DFT results

Q: What does rev-vdW-DF2 give for Cr2SiO4 (Fddd)?
A: The formation energy is -2.07 eV atom⁻¹.